Computed values

Rh(111) bearing an acac adlayer, 1.57 nm² cell, acac: acetylacetonate by RPBE//rev-vdW-DF2 (remark: not checked against measurements) -> mean formation energy per adsorbate (0.6 per nm², against CH4(g), H2O(g) and H2(g)) 6.69 eV, mean formation energy per adsorbate (1.3 per nm², against CH4(g), H2O(g) and H2(g)) 6.73 eV, mean formation energy per adsorbate (1.9 per nm², against CH4(g), H2O(g) and H2(g)) 6.79 eV, mean formation energy per adsorbate (2.5 per nm², against CH4(g), H2O(g) and H2(g)) 7.05 eV, mean formation energy per adsorbate (3.2 per nm², against CH4(g), H2O(g) and H2(g)) 7.19 eV, mean formation energy per adsorbate (4.5 per nm², against CH4(g), H2O(g) and H2(g)) 7.80 eV
low-density amorphous structure of InGaZnO$_{4}$ at 4.75 grams per cubic centimetre, O atom (bonded to 1 In and 2 Ga; 2.49 Å from the defect) at interstitial H (charge -1; as H on metal; nearest metals Zn at 1.6 Å, In at 2.1 Å, Zn at 2.1 Å, Ga at 3.0 Å and In at 3.2 Å) by LAK on r2SCAN geometries (remark: such values missed their lab check; a learned potential made the glass; usually not the lowest form at this charge) -> quadrupole coupling C_Q of ¹⁷O 4.47 MHz
surface-fluorinated ($\bar{1}$11)-oriented monoclinic HfO$_{2}$ (fluorine areal density 18.3 nm⁻²), surface F atom (bonded to 2 Hf; 3.0 Å below the adsorbate-free surface's top heavy atom) beside intact adsorbed acetylacetone (enol), θ = 0.76 nm⁻² by r2SCAN+rVV10 (remark: the surface is metastable, as it has a lower form; a bond of the surface opens) -> shortest bond length F-Hf 2.06 Å, longest bond length F-Hf 2.08 Å
SiO2 on Si(110), Si atom (bonded to 4 O at 1.61 to 1.63 Å; 4.9 Å from the defect's centre; 5.0 Å into the amorphous SiO2 from the interface) at a Si dangling bond (backed by three O) (charge 0; spin moment 1 μB; 4.3 Å into the amorphous SiO2 from the interface) in a stack by HSE06 ΔSCF (remark: atoms' shifts narrowly missed their lab check; one small model of the interface; the mean of any spin-split line; the frozen core made Si's shifts 12% too large in test molecules) -> core-level Si 2p binding-energy shift (relative to the same atom without the defect) 0.00 eV